{"compound": "ScTaPb2Ge2", "space_group": "C2", "system": "+4.5% biaxial strain in the (100) plane, other dimensions held", "method": "CHGNet 0.3.0 (machine-learned potential)", "strain energy per atom [meV/atom]": 43.61, "average in-plane stress (tensile positive) [GPa]": 6.217}
{"compound": "Y2GeSiO7", "space_group": "Cm", "method": "DFT-PBE", "minimum distance from Si to its nearest neighbors [angstrom]": 1.645, "longest Si bond length in the first coordination shell [angstrom]": 1.658}
{"compound": "CoMgAl4O8", "space_group": "F-43m", "method": "rigid-ion Morse (force field)", "remark": "without LO-TO splitting", "highest phonon wavenumber at q = 0 (without LO–TO splitting) [cm⁻¹]": 940}
{"compound": "AlIn2GaO6", "space_group": "R3", "method": "DFT-PBE", "ΔE_f [eV per atom]": -1.9}